LAK on r2SCAN geometries gives an H atom (neighbours In at 1.88 Å (which has 5 O), In at 2.07 Å (4 O), Zn at 2.20 Å (3 O); nearest O at 2.42 and 2.49 Å) at an O vacancy holding two H (charge 0; as two H on metals; the missing O was bonded to 2 In and 2 Zn; nearest metals Zn at 2.0 Å, In at 2.1 Å, In at 2.2 Å, Zn at 2.5 Å and Zn at 3.4 Å) in amorphous mixed oxide of indium, gallium and zinc in the atomic proportions 2:1:1 (remark: such values missed their lab check, which had only other elements; a learned potential made the glass) a ²H quadrupolar coupling constant (C_Q) of 0.052 MHz and a quadrupole asymmetry parameter η of 0.19.